DFT results

- V$_{2}$MnPd$_{6}$ (#12): PBEsol (remark: doubtful) mean density of states in a window of roughly ±0.2 eV centred on E$_{F}$ 0.843 states/eV per atom, spin polarization near the Fermi level -12.19 %, max. atomic spin moment m$_{s}$ 3.237 Bohr magnetons